Computed values

RuRh2Al3 (P4/mmm, #123), neutral H_{i}, supercell of 24 atoms
functional: r²SCAN
density of states within about 0.4 eV of the Fermi level: 0.214 states/eV per atom

Ti5Pt3 (P-4m2, #115), Au_{Pt} (12-fold site), on 1 of 12 sublattice sites
functional: GGA-PBEsol
density of states within about 0.4 eV of the Fermi level: 0.915 states/eV per atom

Ti3Si2 (P4/mbm, #127), neutral N_{i}, supercell of 30 atoms
functional: r²SCAN
density of states within about 0.4 eV of the Fermi level: 0.583 states/eV per atom

LaPt2ZnSi (P4/nmm, #129)
functional: r2SCAN+D3(BJ)
density of states within about 0.4 eV of the Fermi level: 0.647 states/eV per atom

Pd2O3 (Cmmm, #65), neutral C_{i}, supercell of 30 atoms
functional: GGA-PBEsol
density of states within about 0.4 eV of the Fermi level: 0.425 states/eV per atom

delta-Al3Ni2 (P-3m1, #164), Mo_{Ni}, on 1 of 12 sublattice sites
functional: GGA-PBEsol
density of states within about 0.4 eV of the Fermi level: 0.388 states/eV per atom

Mg4ZrNb3N8 (R-3m, #166), neutral Va_{Mg} (site 1 of 2), supercell of 32 atoms
functional: HSE06
remark: doubtful: the average over energy may be far from the value at the Fermi level itself, and can even change the other way
density of states within about 0.4 eV of the Fermi level: 0.201 states/eV per atom

Mn8N (Fm-3m, #225), P_{N}, on 1 of 4 sublattice sites
functional: MGGAC
density of states within about 0.4 eV of the Fermi level: 0.725 states/eV per atom
spin polarisation near the Fermi level: -26.65 %
net spin moment of the cell: 109.7 μB
largest spin moment on one atom: 3.821 μB